When C9H8O [P21/c] is calculated with r2SCAN+rVV10, the C–H nearest-neighbor distance is 1.08 Å, the C–O nearest-neighbor distance is 1.22 Å and the distance between nearest carbon atoms is 1.35 Å.

When orthorhombic YPdGa [Pnma] is calculated with r²SCAN, the unscreened Drude plasma energy is 3.79 eV, the minimum unscreened ħω_p over polarizations is 3.07 eV, the lowest plasmon excitation energy is 13.25 eV, the negative of the ratio of the real to the imaginary part of the permittivity at 633 nm is 0.49, the solar absorptance αs (opaque) is 40 % and the T_lum (film thickness 10 nm) is 37 %.

When rhombohedral Mg3P2 (magnesium phosphide) [R-3c] is calculated with r2SCAN + SOC, the VB spin splitting is 0.00 meV, the linear-in-k valence-band spin-splitting parameter is 0.00 eV Å, the spin splitting of the conduction band is 0.00 meV and the CB spin-splitting coefficient α is 0.00 eV Å.

When tetragonal La2Pd3InGa4 [P-4m2] is calculated with r²SCAN, the product of resistivity and electron mean free path along the least favourable axis is 38.1 ×10⁻¹⁶ Ω m².

When orthorhombic Sc3SiS2 [Immm] is calculated with r²SCAN, the compression modulus is 94 GPa.

When Sc4GaSiO [Cmcm] is calculated with r²SCAN, the volume scaling exponent of the magnetic moment is 0.78 and the bulk modulus (K) is 98.6 GPa.

We ran r²SCAN on hexagonal RbZnF3 [P63/mmc] and found that its electron DOS mass mde is 0.48 m_0, its conduction band effective density of states Nc at 300 K is 8.3e+18 per cm³, its energy difference between the first and second conduction bands is 0.60 eV, its effective mass of a hole (m*h) is 6.2 m_0, its DOS effective mass m*_DOS (holes) is 18 m_0 and its valence-band effective DOS at 300 K is 2e+21 per cm³.

When CrHf3S6 [R-3] is calculated with r²SCAN, the electronic density of states at the Fermi level N(EF) is 0.26 per eV per atom.

When monoclinic ordered HfGa0.5Al0.5 [P21/m] is calculated with r²SCAN, the compression modulus is 127 GPa.

We ran r²SCAN on tetragonal Ba2Au3Ga4Sb [P-4m2] and found that its volumetric mass density is 8.88 g cm⁻³.

We ran r2SCAN+rVV10 on monoclinic PtRu2(NH3)10Cl10 [C2/m] and found that its average QTAIM charge of Pt is 1.08 e, its average QTAIM charge of Ru is 1.36 e, its average QTAIM charge of N is -1.13 e, its average QTAIM charge of H is 0.43 e and its average QTAIM charge of Cl is -0.54 e.

We ran r2SCAN shifted to the HSE06 gap on monoclinic ordered Ba0.5Sr0.5O2 [C2/m] and found that its direct absorption onset at α = 1 μm⁻¹ is 4.81 eV, its theoretical onset–gap separation (E_onset − E_gap) is 0.11 eV, its direct absorption onset at α = 10 μm⁻¹ is 5.72 eV, its direct contribution to the absorption coefficient at 589 nm is 0.00 per μm and its ideal PCE at 0.5 μm absorber thickness (direct transitions only) is 0.0 %.

We ran r²SCAN on orthorhombic Ti3Nb2Rh [Cmmm] and found that its Ti 3d contribution to N(EF) in states per eV per Ti atom is 1.01, its Nb 4d contribution to N(EF) in states per eV per Nb atom is 1.07 and its Rh 4d contribution to N(EF) in states per eV per Rh atom is 0.22.

When Ag2PdAuBr6 [P1] is calculated with r2SCAN+rVV10 shifted to the HSE06 gap, the theoretical onset–gap separation (E_onset − E_gap) is 0.06 eV, the direct absorption onset at α = 10 μm⁻¹ is 1.18 eV, the direct contribution to the absorption coefficient at 589 nm is 15 per μm and the ideal PCE at 0.5 μm absorber thickness (direct transitions only) is 25.1 %.

When orthorhombic ordered Sn0.25Ge0.75Te [Pmn21] is calculated with r2SCAN+rVV10, the energy separation between the two highest valence bands is 0.00 eV.

When monoclinic Ti6GaC3 [P21/m] is calculated with r²SCAN, the plasma frequency is 2.04 eV, the Fermi velocity vF (rms) is 2.12 ×10⁵ m/s, the figure of merit ρ0λ is 26.9 ×10⁻¹⁶ Ω m², the minimum plasma frequency is 1.42 eV, the largest principal plasma frequency is 2.69 eV and the resistivity scaling figure of merit ρλ for the best axis is 16.6 ×10⁻¹⁶ Ω m².

We ran r2SCAN+rVV10 on monoclinic In3SnBi4 [C2/m] and found that its unscreened Drude plasma energy is 5.74 eV, its minimum unscreened ħω_p over polarizations is 4.57 eV, its lowest plasmon excitation energy is 12.86 eV, its negative of the ratio of the real to the imaginary part of the permittivity at 633 nm is 0.79, its solar absorptance αs (opaque) is 22 % and its T_lum (film thickness 10 nm) is 15 %.

We ran r2SCAN+rVV10 on orthorhombic RbMnPaS3 [Cmcm] and found that its Mn–S nearest-neighbor distance is 2.37 Å, its Pa–S nearest-neighbor distance is 2.72 Å and its Rb–S nearest-neighbor distance is 3.32 Å.

When triclinic Cs2NiPu3O12 [P-1] is calculated with r2SCAN+U, the magnitude of the Ni spin magnetic moment with spin-orbit coupling is 1.64 μ_B and the net spin magnetic moment including spin–orbit interaction is 5.81 μB per formula unit.

We ran r²SCAN on monoclinic VCu [P21/m] and found that its V 3d contribution to N(EF) in states per eV per V atom is 0.73 and its Cu 3d contribution to N(EF) in states per eV per Cu atom is 0.13.

When CsNaTlSb [R3m] is calculated with r2SCAN+rVV10, the Na–Sb nearest-neighbor distance is 3.00 Å, the Na–Tl nearest-neighbor distance is 3.32 Å and the Cs–Tl nearest-neighbor distance is 3.90 Å.

We ran r²SCAN on tetragonal Ti3CoNi2 [P4/mmm] and found that its theoretical bandgap is 0.00 eV.

When tetragonal CuRuTaO6 [P42nm] is calculated with r²SCAN, the Ru–O nearest-neighbor distance is 1.94 Å, the Ta–O nearest-neighbor distance is 1.97 Å and the Cu–O nearest-neighbor distance is 2.01 Å.

When trigonal RbKTcCl6 [P-31c] is calculated with r2SCAN+rVV10, the theoretical smallest direct band-gap energy Eg,dir is 2.22 eV.

When monoclinic VMn2As4 [C2/m] is calculated with r²SCAN, the average QTAIM charge of V is 1.17 e, the average QTAIM charge of Mn is 0.78 e and the average QTAIM charge of As is -0.68 e.

We ran HSE on tetragonal CaPd2O4 [I41/a] and found that its largest sphere-integrated Pd moment magnitude is 0.50 μ_B and its largest sphere-integrated O moment magnitude is 0.20 μ_B.

We ran HSE on rhombohedral NaLi2UCl6 [R3] and found that its largest sphere-integrated U moment magnitude is 2.72 μ_B.

When trigonal K3TlCo2F9 [P-3m1] is calculated with HSE, the theoretical smallest direct band-gap energy Eg,dir is 1.31 eV and the theoretical band gap with SOC is 0.98 eV.

We ran r²SCAN on monoclinic K2OsO4 (potassium osmate) [C2/m] and found that its energy separation to the next valence band of the same spin is 0.00 eV.

When rhombohedral La2ON [R-3m] is calculated with r²SCAN, the La 5d contribution to N(EF) in states per eV per La atom is 0.46, the La 4f contribution to N(EF) in states per eV per La atom is 0.084, the O 2p contribution to N(EF) in states per eV per O atom is 0.039 and the N 2p contribution to N(EF) in states per eV per N atom is 0.043.

We ran r²SCAN on La2MgAg4Al3 [P-4m2] and found that its La 5d contribution to N(EF) in states per eV per La atom is 1.39, its La 4f contribution to N(EF) in states per eV per La atom is 0.091, its Ag 4d contribution to N(EF) in states per eV per Ag atom is 0.078 and its Al 3p contribution to N(EF) in states per eV per Al atom is 0.73.

When monoclinic KTlBeCl4 [P21/m] is calculated with r2SCAN+rVV10 shifted to the HSE06 gap, the static refractive index n(0) is 1.79, the ε∞ is 3.22, the RI at 589 nm is 1.83, the long-wavelength refractive-index anisotropy is 0.023, the birefringence (λ = 589 nm) is 0.025 and the reciprocal dispersive power is 34.